Simulation summary

formula & symmetry & case & theory & calculated band gap [eV] \\
\hline
AuAg$_{4}$ & I4/mmm & (0 0 1) surface, t$_{film}$ = 10.3 Å & HSE06 hybrid DFT & 0.0 \\
Rh$_{2}$NiAl$_{4}$ & R$\bar{3}$m & (11$\bar{2}$0) surface, t$_{film}$ = 10.3 Å & DFT (PBEsol) & 0.0 \\
CmCl$_{3}$ & P6$_{3}$/m & (0001) surface, t$_{film}$ = 4.1 Å & HSE06 hybrid DFT & 6.1 \\
Sc$_{4}$N$_{2}$Se$_{3}$ & C2/m & (0 1 0) surface, t$_{film}$ = 7.3 Å & HSE06 hybrid DFT & 2.4 \\